DFT results

According to DFT (PBEsol), Mo2Ga in I4/mmm, No. 139 has a bulk modulus of 216 GPa.

At the hybrid DFT (HSE06) level, PdAuIn2 in P-3m1, No. 164 shows a bulk modulus of 88 GPa.

At the DFT (r2SCAN) level, MgY3N in Pm-3m shows a bulk modulus of 75 GPa.

According to SevenNet-l3i5 (machine-learned potential), LuTlSSe in P-6m2, No. 187 has a bulk modulus of 43 GPa.

According to DFT (PBEsol), Ta4ZnAlN2 in P-6m2 has a bulk modulus of 222 GPa.

At the PET-OMat-S+D3(BJ) (machine-learned potential) level, Rb2HgTe in Fm-3m, No. 225 shows a bulk modulus of 15 GPa.

At the DFT (PBEsol) level, HfNbV4 in F-43m shows a bulk modulus of 178 GPa.

At the PET-MAD-S 1.6 (machine-learned potential) level, Cd7S4Te3 in Imm2, No. 44 shows a bulk modulus of 48 GPa.

According to DFT (PBEsol), SrPd2As2 in Fmmm, No. 69 has a bulk modulus of 92 GPa.

At the DFT (PBEsol) level, Mn2InGa in P4/mmm shows a bulk modulus of 127 GPa.

According to DFT (PBEsol), Ca2Zn2O2SeTe in P3m1, No. 156 has a bulk modulus of 61 GPa.

According to DFT (PBEsol), Ra2SeF2 in I4/mmm, No. 139 has a bulk modulus of 44 GPa.

At the DFT-LDA level, NiAlP in F-43m, No. 216 shows a bulk modulus of 157 GPa.

According to DFT (PBEsol), LiBaP in P4/nmm has a bulk modulus of 40 GPa.

According to hybrid DFT (HSE06), MgScInSi in Pmmm, No. 47 has a bulk modulus of 70 GPa.

At the PET-OMAD-S (machine-learned potential) level, SrLuAgSe3 in Cmcm, No. 63 shows a bulk modulus of 47 GPa.

At the MACE-MPA-0 (machine-learned potential) level, MgGa3O in Pm-3m, No. 221 (remark: doubtful: the cell is unstable against strain in DFT) shows a bulk modulus of 63 GPa.

According to SevenNet-0 (machine-learned potential), BaBiAs in P21/m (remark: doubtful) has a bulk modulus of 32 GPa.

At the SevenNet-l3i5 (machine-learned potential) level, ordered Mg0.4Cd0.2Hg0.2Zn0.2Te in Cm, No. 8 shows a bulk modulus of 35 GPa.

According to DFT (PBEsol), TiNbAgAl5 in P4/mmm, No. 123 has a bulk modulus of 121 GPa.

At the MACE-MPA-0 (machine-learned potential) level, La2RuSe in R-3m shows a bulk modulus of 62 GPa.

According to PET-OMAD-S (machine-learned potential), Bi2O2Te (bismuth oxytelluride) in Fmmm, No. 69 has a bulk modulus of 78 GPa.

According to MACE-MPA-0 (machine-learned potential), CoAgInSe3 in Cm, No. 8 (remark: not the ground state) has a bulk modulus of 42 GPa.

At the hybrid DFT (HSE06) level, TiNiCuSi2 in I-4m2, No. 119 shows a bulk modulus of 168 GPa.

At the PET-MAD-S 1.6 (machine-learned potential) level, MgTiAu2 in P63/mmc, No. 194 shows a bulk modulus of 111 GPa.

According to MACE-MPA-0 (machine-learned potential), YAgSSe in R-3m, No. 166 has a bulk modulus of 57 GPa.

At the DFT (r2SCAN) level, Ta4Cr3 in I4/mmm shows a bulk modulus of 225 GPa.

At the DFT (PBEsol) level, ScPO4 (scandium(III) phosphate) in P2/c, No. 13 shows a bulk modulus of 204 GPa.

At the DFT (PBEsol) level, Au2In in I4/mmm shows a bulk modulus of 115 GPa.

At the DFT (PBEsol) level, ordered SrSe0.25Te0.75 in Cmmm, No. 65 shows a bulk modulus of 38 GPa.

According to PET-OMat-S (machine-learned potential), ordered CaMnRhAs0.5P1.5 in C2, No. 5 has a bulk modulus of 77 GPa.

At the PET-OMAD-S (machine-learned potential) level, Ta3VPt4 in I4/mmm, No. 139 shows a bulk modulus of 264 GPa.